La3PtSi3 [P-1]; PBEsol; density of states within about 0.4 eV of the Fermi energy: 0.720 states/eV per atom
VNi14Ge [P4/mmm, no. 123]; OFR2; density of states within about 0.4 eV of the Fermi energy: 1.272 states/eV per atom; spin polarisation of the electronic states near the Fermi level: -41.07 %; largest atomic spin magnetic moment: 0.642 Bohr magnetons